At the transition-state theory on ωB97M(2)//PBE0-D3(BJ) level, the gas-phase reaction TaCl4(NHiPr) → TaHCl4 + HN=CMe2 (remark: not checked against measurements; the saddle lies below the separated products) shows a log10 of the high-pressure rate constant in s⁻¹ (200 °C) of -4.5, a log10 of the high-pressure rate constant in s⁻¹ (300 °C) of -1.4 and a log10 of the high-pressure rate constant in s⁻¹ (400 °C) of 0.8.
At the r²SCAN+rVV10 level, the reaction Ta-N + H2O → Ta-OH + H-N of one molecule with one Ta-N bond in non-crystalline Ta3N5 (lowest located in a site search for this bond type) (remark: barely checked against measurements; a learned potential made the glass; probably about 0.2 eV too low, to judge by coupled cluster on molecules; the search is unsure in glasses with a metal; the molecule may have easier ways to react; the attacked bond doesn't fully break) shows a transition-state energy (relative to the free gas and the empty glass) of -0.44 eV.
According to GGA-PBEsol, Si at the Ru(0001)/TiN(111) coincidence interface with N-terminated TiN (1 solute per 1.01 nm², 16:13 surface unit cell match, twist angle 13.9°, TiN strain 0.3% and 0.3%) (remark: the same calculation in r2SCAN missed its lab check; an idealized interface, with no sites tried inside the TiN) has a Rice-Wang change in the work of separation per solute atom (negative if embrittling) (solute on the TiN fracture surface) of -1.00 eV.
At the r²SCAN+rVV10//rev-vdW-DF2 level, Al(N(CH3)2)2(Me-amd) adsorbed on Al-terminated θ-CuAl2(001) (Me-amd: N,N'-dimethylacetamidinate) (remark: the same calculation in rev-vdW-DF2 missed its lab check) shows an adsorption energy (negative if bound) of -2.87 eV and a formation energy (against Al(s), CH4(g), NH3(g) and H2(g)) of 4.89 eV.
At the r²SCAN level, an O atom (bonded to 2 In, 1 Ga and 1 Zn; 3.21 Å from the defect) at interstitial H (charge -1; as a hydroxyl; nearest metals Ga at 2.4 Å, Ga at 2.5 Å, Ga at 2.7 Å, In at 2.8 Å and Ga at 2.9 Å) in amorphous InGaZnO4 (a-InGaZnO4) (remark: such values missed their lab check; a learned potential made the glass; it may ionize in a larger cell; metals trap two of the electrons, and in HSE06 such forms are almost never as stable as charge +1; the sign means little, as η is near 1) shows a quadrupole coupling C_Q of ¹⁷O of 2.08 MHz and a field-gradient asymmetry η of 0.92.
According to rev-vdW-DF2//r²SCAN+rVV10, an inhibitor layer of phenol (bound by phenol → C6H5O* + ½ H2) on bare Cu(111) (1.48 nm² cell) (remark: r2SCAN+rVV10 missed its lab check on layers' densities and losses; the full layer is bonded otherwise than a lone molecule) has a saturation coverage (until sites run out or further molecules gain over 0.5 eV less than the first) of 4.7 molecules per nm².
At the CCSD(T) with measured sublimation enthalpies and rev-vdW-DF2's formation energy of the solid level, the reaction TaBr5(g) + 9 SiH2I2(g) → TaSi2(s) + 9/2 SiI4(g) + 5/2 SiBr2(g) + 9 H2(g) shows a reaction enthalpy at 298 K of 1.62 eV.
According to B2GP-PLYP-D3(BJ)//ωB97X-D3(BJ), gas-phase negative ion formation via e⁻ + C2F3I → C2F3⁻ + I (parent molecule: trifluoroiodoethylene) (remark: not checked against measurements) has a thermochemical threshold energy at 0 K of 0.55 eV.
At the r²SCAN level, a complex of H at an interstitial site and P replacing Si in HfSiO4 (I4_1/amd, no. 141) (charge 0, Cs symmetry, local vibrational mode: the highest of 6, mainly a stretch of P-H) (remark: rough, as the stretch pulls hard on its neighbours) shows a harmonic wavenumber of 2618 cm-1 and a harmonic wavenumber (D in place of the defect's H) of 1874 cm-1.
According to HSE, Sn replacing Hf in m-HfO2 (in the q = -2 charge state) has a distance from Sn to O (the 4th nearest O) of 2.42 Å, a stretching force constant between Sn and O (the 4th nearest O) of 0.8 eV/Å², a distance from Sn to O (the 5th nearest O) of 2.51 Å, a stretching force constant between Sn and O (the 5th nearest O) of 0.2 eV/Å², a distance from Sn to O (the 6th nearest O) of 2.55 Å and a stretching force constant between Sn and O (the 6th nearest O) of 0.5 eV/Å².
At the PBEsol on HSE06 geometries level, a complex of H at an interstitial site and N replacing O in anatase TiO2 (charge +1, spin 1/2, about Cs symmetry, nucleus: N with 1 H at 1.03 Å and 3 Ti at 2.07 to 2.47 Å, part of the defect and with the most spin) (remark: this charge is never the stable one) shows an isotropic ¹⁴N hyperfine coupling a of 17.3 MHz, an axial ¹⁴N hyperfine coupling b (A∥ = a + 2b) of 33.1 MHz, a quadrupole coupling eQVzz/h of ¹⁴N of 4.49 MHz and a net spin on the atom (in its Voronoi cell) of 0.672 electrons.
At the HSE06-D3(BJ)//r²SCAN+rVV10 level, the reaction O-[C4H12NSi]* + Hf(OtBu)4 → O-Hf(OtBu)3* + [C4H12NSi]OtBu (Hf(OtBu)4 = tetrakis(tert-butoxo)hafnium) at a full inhibitor layer of bis(dimethylamino)dimethylsilane (bound by SiMe2(NMe2)2 + H* → SiC4H12N* + C2H7N; 2.1 per nm²) on amorphous SiO2 with 4.1 OH/nm² (A = 1.45 nm² per cell) (remark: not checked against measurements; crowded by its periodic images; one patch of a glass that a learned potential made; the slab has a lower form) shows an activation barrier (from the adsorbed state) of 3.20 eV.
At the ωB97M-V//ωB97X-D3(BJ) level, gaseous TeCl4 (name: tellurium tetrachloride) shows a change in the cation's energy on relaxing from the neutral's geometry of -0.40 eV and a change in the anion's energy on relaxing from the neutral's geometry of -1.61 eV.
At the RPBE + a Boltzmann size-effect model level, LuNi2Si2 (lutetium nickel silicide) (I4/mmm, no. 139) (no grain boundaries, completely diffuse surface scattering, orientation average) (remark: not checked against measurements; its bulk resistivity comes from a calculation that missed its lab check) shows a thin-film resistivity at 295 K (5 nm thick) of 29.0 μΩ cm, a thin-film resistivity at 295 K (10 nm thick) of 23.6 μΩ cm, a thin-film resistivity at 295 K (20 nm thick) of 20.8 μΩ cm and a thin-film resistivity at 295 K (50 nm thick) of 19.2 μΩ cm.
At the r²SCAN+rVV10 level, the reaction GeH4(g) → GeH3* + H* (dissociative adsorption) at the two atoms of one dimer (bare Ge and bare Ge) on clean Si0.5Ge0.5(001)-2×1, strained to the lattice of Si (−2.0%) (2.36 nm² cell) (remark: one random arrangement of the alloy) shows a length of the new Ge-Ge bond in the product of 2.41 Å and a length of the new H-Ge bond in the product of 1.54 Å.
According to r²SCAN+rVV10//rev-vdW-DF2, the reaction Ir(Me-amd)* + O* → Ir* + CH3NC(CH3)(O)NCH3* on Ir(111) (Me-amd: N,N'-dimethylacetamidinate) (remark: the same calculation in rev-vdW-DF2 missed its lab check; the saddle is only one stage's, and another may be higher; DFT didn't follow the whole path) has an activation barrier from the separately adsorbed reactants of 1.60 eV.
At the ωB97X-D3(BJ) level, the transition state of the gas-phase ligand exchange In(CH3)3 + SiH(CH3)3 → InH(CH3)2 + Si(CH3)4 (singlet path) shows a magnitude of the imaginary frequency of 283 cm-1, a In-Si distance (additional bond between the two reactants) of 2.81 Å, a In-Si Mayer bond order (additional bond between the two reactants) of 0.23 and a total Hirshfeld charge on the first reactant's atoms of 0.02 e.
According to RPBE//r²SCAN+rVV10, the reaction pyrrole → C4H4N* + H* (by C-H scission) on bare W(110) slab (A = 1.13 nm² per cell) (remark: not checked against measurements) has a reaction energy (from the separated reactants to the adsorbed products) of -1.22 eV.
According to r²SCAN, an excess hydrogen atom in a-WN (mean over cells, at the highest saddle of the easiest endless path) (remark: a learned potential made the glass) has a distance from H to the nearest host atom of 1.48 Å and a coordination number of H of 4.
At the rev-vdW-DF2//r²SCAN+rVV10 level, the reaction O-H* + MoCl5 → O-MoCl4* + HCl at a full inhibitor layer of (dimethylamino)trimethylsilane (bound by SiMe3(NMe2) + H* → SiC3H9* + C2H7N; 2.8 per nm²), less one molecule per cell, on OH-covered Cu2O(100) (5.6 bridging OH per nm²), a model for native Cu oxide (A = 1.43 nm² per cell) (remark: not checked against measurements) shows a transition-state energy (relative to the separated reactants) of -0.72 eV, an activation barrier (from the adsorbed state) of 0.80 eV, a shift of the transition-state energy by the inhibitor (inhibited less uninhibited surface, each at its best site) of 0.77 eV, a reaction energy (from the separated reactants to the adsorbed products) of -1.29 eV and a reaction energy (from the separated reactants to the separated products) of -0.97 eV.
According to r²SCAN+rVV10, C adatom on free-standing monolayer 2H-MoS2 (remark: the same atoms are lower as another defect; such values missed their lab check) has a transition level above valence band (0/-1) of 2.00 eV, a transition level below conduction band (0/-1) of -0.23 eV and a transition level relative to the vacuum level (0/-1) of -4.16 eV.
At the PBE0-D3(BJ)//ωB97X-D3(BJ) level, the gas-phase electron-impact dissociative ionization Y(SH) + e⁻ → SH⁺ + Y + 2e⁻ (remark: not checked against measurements; an atom's spin-orbit lowering may be too small) shows a thermochemical threshold energy at 0 K of 14.16 eV.
At the ωB97X-D3(BJ) level, gaseous BCl3(thf) (name: trichloro(tetrahydrofuran)boron) shows a shortest B-Cl distance (center to ligand) of 1.817 Å, a longest B-Cl distance (center to ligand) of 1.838 Å, a B-O distance of 1.579 Å, a Cl-B-Cl angle of 113 degrees and a Cl-B-O angle of 106 degrees.
At the transition-state theory on HSE06-D3(BJ)//r²SCAN+rVV10 level, the reaction MoO2Cl* + H2 → MoHO2* + HCl on AlN(0001) terminated by 75% Al-NH2 and 25% Al-NH3, following the surface step N-H(s) + MoO2Cl2 → N-MoO2Cl(s) + HCl (lateral cell area 1.00 nm², under 10 Pa of gas) (remark: not checked against measurements; the adsorbed by-product has given its proton to another atom; the polar slab has an unscreened field; the precursor's own reaction is doubtful; the reference surface relaxed to a lower form) shows a log10 of the reverse rate constant in s⁻¹ (250 °C) of 10.1, a Arrhenius activation energy of desorption of the gaseous product (250 °C) of 0.52 eV and a log10 of the rate constant of desorption of the gaseous product in s⁻¹ (250 °C) of 11.2.
At the RPBE level, Co/Co(0001), single adatom at a B-type step shows an energy at the step's foot relative to the terrace of -0.540 eV.
At the ωB97X-D3(BJ) level, gaseous FeI2(CO)⁻ (quartet, anion of: carbonyldiiodoiron) shows a Fe-I distance (center to ligand) of 2.590 Å, a Fe-C distance of 1.821 Å, a C-Fe-I angle of 116 degrees and a I-Fe-I angle of 128 degrees.
At the harmonic transition-state theory on rev-vdW-DF2 level, the reaction AlCl3I* → AlCl2I* + Cl* on Al/Sc-terminated Al3Sc(111) (remark: this method missed its lab check on barriers) shows a log10 of the forward rate constant in s⁻¹ (200 °C) of 10.5, a log10 of the forward rate constant in s⁻¹ (300 °C) of 10.9, a log10 of the forward rate constant in s⁻¹ (400 °C) of 11.1 and a log10 of the backward rate constant in s⁻¹ (300 °C, per site at unit coverages) of 3.8.
At the rev-vdW-DF2 level, the reaction CCHOH* + O* → CCHO* + OH* on Ru(0001) shows a O-H distance in the transition state (breaking bond) of 1.31 Å, a H-O distance in the transition state (forming bond) of 1.15 Å, a magnitude of the transition state's imaginary frequency (rigid slab) of 565 cm-1, a net Bader charge on the adsorbate in the transition state of -1.14 e and a zero-point correction to the forward barrier of -0.13 eV.
At the HSE level, an O vacancy near the interface of a HfO2 and SiO2 bilayer on Si(110), HfO2 outermost (2.2 Å into the amorphous SiO2 from interface 2, the first interface of SiO2 with HfO2, at a site bonded to 1 Hf + 1 Si) (remark: one site in one model; shallow levels aren't counted) shows a stable charge across the gap of Si of 0.00 e.
According to LAK on r²SCAN geometries, an O atom (bonded to 4 In; 3.26 Å from the defect) at interstitial H (charge -1; as a hydroxyl; nearest metals In at 2.4 Å, In at 2.6 Å, In at 2.7 Å, In at 2.8 Å and Ga at 3.1 Å) in amorphous indium-gallium oxide (2:1 In:Ga) (remark: such values missed their lab check; a learned potential made the glass; metals trap two of the electrons, and in HSE06 such forms are almost never as stable as charge +1; the sign means little, as η is near 1) has a quadrupole coupling C_Q of ¹⁷O of 1.68 MHz.
At the rev-vdW-DF2 level, the reaction Ti(N(CH3)2)3Cp(g) + Si2Cl6(g) + 4 H2(g) → TiSi2(s) + 3 CH3NCH2(g) + 5/2 C2H4(g) + 6 HCl(g) (remark: this method missed its lab check, putting depositions too far uphill) shows an electronic reaction energy of 8.51 eV, a reaction free energy with each gas at 1 bar (200 °C) of 3.94 eV, a reaction free energy with each gas at 1 bar (300 °C) of 3.04 eV and a reaction free energy with each gas at 1 bar (400 °C) of 2.15 eV.
According to CCSD(T)//ωB97X-D3(BJ), gas-phase negative ion formation via e⁻ + WF3Cl3 → WF2Cl3⁻ + F (remark: not checked against measurements; some of this molecule's thresholds have a large triples correction) has a thermochemical threshold energy at 0 K of 0.93 eV.